DFT results

Zn3Hg3Se4Te2 (Cm) was studied in r2SCAN, where its mean bond length at the Hg site for 4-fold coordination equals 2.727 Å and its mean bond length at the Zn site for 4-fold coordination equals 2.537 Å.
Within PBEsol, the (010) surface of Pd13Ni2 (P-1) (12.6 Å film) is found to have a magnetic moment per atom of 0.4 μB per atom.
The (110) surface of RhPdZnGa (F-43m) (17.0 Å film) was studied in PET-MAD-S 1.6 (machine-learned potential), where its E_surf equals 1.4 J/m².
Within r2SCAN50, Au incorporated on the In sublattice in rhombohedral In2O3 (substitution level 1/12) is found to have a calculated largest spacing between adjacent energy levels near the Fermi level of 5.187 eV, a calculated energy separation between the highest filled and lowest empty states of 5.187 eV, a total spin magnetic moment of the cell of 2 μ_B and a max. atomic spin moment ms of 1.007 μ_B. When undoped In2O3 (corundum (α), R-3c) is measured, the optical gap is 3.7 eV.
Within PET-MAD-S 1.6 (machine-learned potential), Pt4Pd5Zn (Pmmm) is found to have a volume of 15 Å³ per atom.
Within PBEsol, BaRuPtO6 (P312) is found to have a K0 of 96 GPa.
Co2Ni2Cu (10-10) (P-3m1) (8.5 Å slab) was studied in HSE06, where its density of states within about 0.2 eV of the Fermi energy equals 0.244 states/eV per atom, its spin polarization near the Fermi level equals -9.97 % and its max. atomic spin moment ms equals 2.222 μ_B.
Within PBEsol, AcOH (110) (F-43m) (6.2 Å slab) is found to have an E_surf of 0.8 J/m².
A Br substitutional (site 1 of 2) in ST12 Ge (substitution level 1/48) was studied in r2SCAN, where its ΔE_sub equals 1.3 eV.
Cs2ZnCdAs2 (P-4m2) was studied in r2SCAN, where its volume equals 30 Å³ per atom.
Y substituting for Hf in HfNb2C2 (C2/m) (1 in 7) was studied in r2SCAN, where its unit-cell edge length a equals 5.445 Å, its lattice constant b equals 9.937 Å, its lattice constant c equals 3.248 Å, its avg. dopant–NN distance (4 neighbors) equals 2.395 Å and its volume change per atom equals 1.452 %.
Within HISS, a neutral vacant Sr site in SrPdZnGa2 (I-4m2) (cell size N_atoms = 25) is found to have a density of states within about 0.4 eV of the Fermi energy of 0.353 states/eV per atom.